Simulation summary

We ran HSE06 on Cs2PbBr4 [C2/m] (on the lattice of Rb2PbBr4) and found that its computed band gap E$_{g}$ is 3.85 eV.

We ran HSE06 on IrNi$_{3}$Cu$_{4}$ [I4/mmm] (at 15 GPa) and found that its N(E) within ~0.2 eV of E$_{F}$ is 0.361 states/eV per atom, its spin polarization P close to the Fermi level is -42.89 % and its largest single-site spin moment (m$_{max}$) is 1.041 Bohr magnetons.

We ran PBEsol+DMFT on FeTi$_{2}$Ga$_{2}$ [P4/mbm] and found that its max. long-lived d moment (PM state) is 0.899 Bohr magnetons, its maximum short-time (τ = 0) d-shell moment is 2.003 Bohr magnetons and its quasiparticle mass enhancement factor m*/m$_{b}$ is 1.953.

When SiO$_{2}$ (silica) [P2$_{1}$/c] is calculated with GAM, the orientationally averaged electronic relative permittivity ε$_{r}$,∞ is 2.094 and the direction-averaged n(0) is 1.447. In experiments on SiO2 (amorphous), the electronic permittivity is 2.25. In experiments on SiO2 (amorphous, silica glass), the refractive index is 1.459 (fibre).